Calculated properties

β-Si3N4(0001) with 6.0 NH2 and 6.0 NH per nm², O atom (in a molecule with no bond to the surface; bonded to C; accepting an H bond from N) of intact adsorbed EtCOOH, coverage 0.67 per nm² by HSE06 ΔSCF on r²SCAN+rVV10 geometries (remark: not checked against measurements) -> core-level O 1s binding-energy shift (relative to O bonded to C in gaseous EtCOOH) -2.39 eV
a-GaZnO (Ga:Zn = 1:5), O atom (neighbours Ga at 1.80 Å (which has 4 O), Zn at 1.89 Å (4 O), Zn at 1.98 Å (4 O)), undefected host, quenched structure no. 3 by r²SCAN ΔSCF (remark: not checked against measurements; a learned potential made the glass) -> core-level O 1s binding-energy shift (relative to its element's mean in the defect-free film) -0.35 eV